Zn3Ga5 (R-3m), Ag(Zn) defect, 1 in 12 by r2SCAN → lattice constant a 6.238 Å, lattice constant c 11.95 Å, mean distance from the doped site to its 6 nearest neighbours 2.740 Å, change in volume per atom 0.755 %
Ba2PbSc4O9 (R-3m) by r2SCAN → formation energy -3.3 eV per atom
Ca2LaYAg2Te6 (C2/m) by r2SCAN → mean distance from La to its 10 nearest neighbours 3.414 Å, mean distance from Y to its 10 nearest neighbours 3.338 Å
Pt2Al (Pnma), Pd(Pt) defect (site 2 of 2), 6.25% Pd by r2SCAN → density of states within about 0.4 eV of the Fermi level 0.338 states/eV per atom